Calculated properties

We ran SG4 on a (11-20)-oriented surface of lanthanum palladium phosphide LaPdP in #194 (slab thickness = 4.2 Å) and found that its ionization potential is 3.58 eV.
We ran LDA on a silicon atom occupying an arsenic lattice site in ordered Ga0.875Al0.125P0.75As0.25 in #35 (on 1 of 4 sublattice sites) and found that its calculated widest gap near the Fermi level is 0.992 eV and its calculated gap between filled and empty levels is 0.000 eV.
When bct Sn(001) in #139 (slab thickness = 21.9 Å) is calculated with WC, the density of states within about 0.2 eV of the Fermi level is 0.516 states/eV per atom.
When LaSnO2Br in #42 is calculated with r2SCAN, the volume is 19.9 Å³ per atom.
We ran PBEsol on intermetallic TaZn3(10-10) in #194 (slab thickness = 11.9 Å) and found that its surface energy is 2.04 J/m².
We ran HSE06 on the (001) surface of Ag2SO3 in P21/c (4.7 Å film) and found that its mean distance to the nearest neighbour is 1.735 Å, its distance between the film's outermost nuclei is 4.325 Å and its shortest distance between two atoms is 1.471 Å.
When intermetallic Co6NiPd in #25 is calculated with r2SCAN, the net magnetic moment is 1.49 μB per atom.
We ran optB88-vdW on neutral antisite germanium on the hafnium sublattice in Hf2GeSb in #194 (supercell of 32 atoms) and found that its density of states within about 0.4 eV of the Fermi level is 0.451 states/eV per atom.
When intermetallic YAg2Al(110) in #225 (slab thickness = 9.5 Å) is calculated with r2SCAN, the calculated band gap is 0.00 eV.
When Fe substituting for Pb (site 2 of 2) in PtNiPb2O6 in R3 (1 in 6) is calculated with HSE12 (remark: not the ground state; doubtful: the cell isn't fully relaxed), the density of states within about 0.4 eV of the Fermi level is 0.012 states/eV per atom, the net spin moment of the cell is 10 μB and the largest spin moment on one atom is 4.207 μB.
When the barium iridium oxide Ba2IrO6 in #225 is calculated with BEEF-vdW, the density of states within about 0.4 eV of the Fermi level is 0.631 states/eV per atom.
When a neutral nickel vacancy defect (site 2 of 4) in nickel zinc antimonide Ni9Zn2Sb in #123 (supercell of 48 atoms) is calculated with r2SCAN, the mean outward shift of the defect site's first shell of neighbours is -0.021 Å and the largest shift of a host atom is 0.085 Å.